r²SCAN+rVV10 run on ordered Hg0.5Cd0.5Te [I-42d] finished: shear modulus G = 13 GPa, tensile modulus = 36 GPa
r²SCAN+U run on Ho2Mn2O7 [P2_1] finished: crystal density = 7.66 g/cc, signed distance to the hull of all other phases (positive above) = 55 meV per atom